At the PBEsol level, the band of the bend of SiH bonded to three Si (6 modes per cell) at the reacting site after the step SiHCl3(g) → SiHCl2* + Cl* (at two bonded surface atoms (bare Si and bare Si)) on otherwise H-passivated (110) surface of Si (1.3 nm² supercell) (remark: not checked against measurements; the product may have lower forms; rough, from few k-points) shows an I_IR per cell (in-plane, x + y) of 1400 km/mol.
According to PBEsol, the band of the bend of OH bonded to Si (mixed with the Si-O stretch of OH bonded to Si; motion of the slab's own bonds; the 3rd highest in wavenumber of 3 such; one mode per cell) at the reacting site before the step O-H* + O-SiMe2(NMe2)* → (O)2SiMe2* + HNMe2 (earlier: SiMe2(NMe2)2 binds at O-H and loses NMe2 as HNMe2) on amorphous SiO2 with 4.1 OH per nm² (1.5 nm² cell) (remark: not checked against measurements; one small patch, and a learned potential made the glass; rough, from few k-points) has an I_IR per cell (in-plane, x + y) of 7.3 km/mol.